1. the reaction MoCl5* → MoCl4* + Cl* on Mo(110) precovered with 5.3 CO per nm², 1.12 nm² cell: RPBE//rev-vdW-DF2 (remark: any barrier to entering the layer is left out) transition-state energy relative to the gas-phase reactant -3.31 eV